DFT results

[MACE-MPA-0 (machine-learned potential)] RbGaSiO4 [P63] (remark: without LO-TO splitting): highest Γ-point phonon frequency = 1044 cm^-1